DFT results

Compound, Case, Method, Remark, Bond length O-H (q = +3) [Å], Harmonic O-H stretching-mode wavenumber (q = +3) [cm-1], "O-H stretching-mode wavenumber including anharmonicity, charge state +3 [cm-1]", "Harmonic O–deuterium stretch wavenumber, q = +3 [cm-1]", "O-D stretch frequency including anharmonicity, defect charge +3 [cm-1]"
oxygen vacancy with an added hydrogen atom near the interface of orthorhombic Hf0.5Zr0.5O2(100) deposited on amorphous Al2O3, 0.0 Å into the amorphous Al2O3 from interface 1, r²SCAN, one site in one model; the passivant doesn't stay bonded at the defect; its depth differs with its charge; this method missed its lab check, 0.989, 3188, 2833, 2321, 2136